## Y2AlN3 in Immm, +1.6% biaxial strain in the (010) plane
r2SCAN results
lowest ω<sub>opt</sub>(Γ) (< 0 if imaginary): -286.3 cm⁻¹
mean clamped-ion dielectric constant: 7.679
orientationally averaged refractive index in the long-wavelength limit: 2.771

## magnesium rhodium silicide (MgRh<sub>6</sub>Si<sub>4</sub>) in P-6m2
PET-MAD-S 1.6 (machine-learned potential) results
Voigt–Reuss–Hill shear modulus: 67.12 GPa
Hill-averaged Young's modulus: 180.4 GPa
elastic stiffness coefficient c<sub>11</sub>: 285.8 GPa
elastic stiffness coefficient c<sub>12</sub>: 140.9 GPa
elastic stiffness coefficient c<sub>13</sub>: 164.4 GPa
elastic stiffness coefficient c<sub>33</sub>: 227.7 GPa

## Bi1 Br1 S1 in P6<sub>3</sub>mc, at the lattice parameters of BiSeBr
r²SCAN+D3(BJ) results
⟨d<sub>NN</sub>⟩: 2.851 Å
⟨d⟩ from the S site to its 3 NNs: 2.744 Å

## intermetallic In<sub>2</sub>GaBi<sub>3</sub> in I-4m2
LDA results
remark: without LO-TO splitting
maximum zone-center phonon frequency (no LO-TO splitting): 180 cm⁻¹